Calculated properties

According to MACE-MPA-0 (machine-learned potential), La_Ru⁰ in AgRuLa₂C (space group P4/mmm, tetragonal) (30-atom cell, from the pure elements) has a formation energy of 3.1 eV.

According to r²SCAN, Vac_Sr⁰ in InSr₂ (space group I4/mmm, tetragonal) (27-atom cell, In-rich) has a formation energy of 1.1 eV.

At the GGA-PBEsol level, Vac_Zn⁰ (next to 12 Zn) in AlZn₇ (space group C2/m, monoclinic) (32-atom cell, Al-rich) (remark: doubtful) shows a formation energy of 0.4 eV.

According to HSE, Vac_Mn⁰ in Mn₂TiO₆ (space group P-31m, trigonal) (27-atom cell, from the pure elements) (remark: not the ground state; doubtful: it includes the strain energy of another functional's geometry) has a formation energy of 11.0 eV.